First-principles data

Calculations on Mg2SnAs2 (No. 164) with HSE yield a computed energy band gap of 0.37 eV.

With r²SCAN+rVV10, we obtain for Ca2ZnGa2 (No. 63) an enthalpy of formation of -0.48 eV/atom.

With r²SCAN+rVV10, we obtain for TlSbAs4S2 (No. 7) a magnetic moment per atom of 0.00 Bohr magnetons per atom.

With r²SCAN, we obtain for SnO (Pca21) a computed Kane parameter Ep for the transition across the lowest direct bandgap of 0.77 eV and a computed absorption onset relative to the band gap of 0.54 eV.

With r²SCAN, we obtain for huntite-type yttrium gallium borate (No. 155) an electronic dielectric constant of 3.33, a lowest Γ-point optical vibrational wavenumber of 42 cm-1 and a maximum phonon frequency ω_max at Γ (with NAC) of 1445 cm-1.

Calculations on lithium bifluoride (No. 166) with DD-r²SCANH yield an Eg^dir − Eg (DD-r2SCANH) of 0.00 eV.

With r²SCAN, we obtain for SrAlSiH (No. 156) a highest hole effective mass in any crystal direction of 0.72 mₑ, a vertical energy spacing from the valence band edge to the next band below of 0.19 eV, a minimum energy separation to the next conduction band for states near the CBM of 1.40 eV, a smallest energy separation to the next band among states near the valence band maximum of 0.13 eV and an average effective mass of the heavier carrier of 0.69 mₑ.

With a learned potential, on a structure that the potential relaxed and DFT didn't, we obtain for Mg2IrH4 (No. 123) a volume of the MLFF-optimized structure without DFT optimization of 9.75 Å3/atom, a MLIP formation energy (MLIP-relaxed structure, no DFT relaxation) of -0.303 eV/atom and a ΔE_MLIP vs. competing phases (MLIP-relaxed, not DFT-relaxed) of 75 meV atom⁻¹.